Calculated properties

InGeAsS (P3m1) by r2SCAN+rVV10 => mean on-site interatomic force constant (IFC) for In 150 N/m, mean on-site interatomic force constant (IFC) for Ge 178 N/m, mean on-site interatomic force constant (IFC) for As 149 N/m, mean on-site interatomic force constant (IFC) for S 127 N/m
Cu2ZnSiSe4 (Pmn21) by r²SCAN => electron Fröhlich coupling constant 0.212, E_b (electron polaron) 6.2 meV, conduction-band polaron mass 0.14 m₀, Fröhlich α (holes) 0.460, stabilisation energy of the hole polaron 14 meV, mean LO phonon frequency ω_LO 29 meV